Relaxed structures from a DFT study of the reaction Al(CH3)3* → Al(CH3)2* + CH3* on Al/Ir-terminated IrAl(110) precovered with 9.8 F per nm²

They can include metastable forms and reference structures, such as a clean host or a free molecule. Learned potentials proposed many of the starting structures, and made any amorphous part.

A slab (Al32F10Ir32), relaxed in rev-vdW-DF2 with the first 32 atoms held:
74
Lattice="10.4141 0 0 -3.4714 9.8185 0 0 0 25" pbc="T T F"
Ir 0.868 1.227 6
Al 3.471 1.227 6
Ir 6.075 1.227 6
Al 8.678 1.227 6
Al 0 3.682 6
Ir 2.603 3.682 6
Al 5.207 3.682 6
Ir 7.81 3.682 6
Ir -0.868 6.136 6
Al 1.736 6.136 6
Ir 4.339 6.136 6
Al 6.943 6.136 6
Al -1.736 8.591 6
Ir 0.868 8.591 6
Al 3.471 8.591 6
Ir 6.075 8.591 6
Al 0 0 8.126
Ir 2.603 0 8.126
Al 5.207 0 8.126
Ir 7.81 0 8.126
Ir -0.868 2.455 8.126
Al 1.736 2.455 8.126
Ir 4.339 2.455 8.126
Al 6.943 2.455 8.126
Al -1.736 4.909 8.126
Ir 0.868 4.909 8.126
Al 3.471 4.909 8.126
Ir 6.075 4.909 8.126
Ir -2.603 7.364 8.126
Al 0 7.364 8.126
Ir 2.603 7.364 8.126
Al 5.207 7.364 8.126
Ir 6.066 8.583 10.112
Al 3.476 1.236 10.199
Al 8.699 1.205 10.23
Ir 0.864 1.263 10.16
Ir 2.585 3.718 10.239
Al 5.226 3.688 10.235
Ir 4.313 6.108 10.216
Al 6.922 6.133 10.246
Ir -0.931 6.161 10.241
Al 1.7 6.153 10.23
Al -1.712 8.614 10.247
Ir 0.861 8.618 10.231
Al 3.481 8.56 10.221
Ir 6.124 1.189 10.306
Al -0.017 3.688 10.254
Ir 7.808 3.655 10.266
Ir 2.393 0.217 12.18
Ir -0.771 2.324 12.192
Ir 4.242 2.511 12.158
Ir 5.969 5.037 12.219
Ir 0.687 5.075 12.214
Ir 2.488 7.419 12.2
Ir 7.465 7.71 12.161
Ir 4.613 9.546 12.185
Al 6.842 2.416 12.522
Al 1.682 2.608 12.54
Al 1.614 9.725 12.573
Al 3.451 4.877 12.675
Al -1.674 5.495 12.767
Al 0.026 0.151 13.27
Al 5.121 7.236 13.312
F 5.843 1.125 13.712
F 8.041 2.493 13.793
F 2.115 3.99 13.827
Al 0.509 7.222 13.831
F 7.539 4.907 13.887
F -1.305 6.998 13.932
F 0.364 9.085 13.925
F 3.605 6.216 13.965
F 0.259 0.389 14.904
F 5.666 7.617 14.85
F 1.058 6.761 15.326
